Computed values

According to PET-MAD-S 1.6 (machine-learned potential), hexagonal intermetallic LiSr2CuBi2 (space group No. 187) has a volume of 28.7 Å³/atom.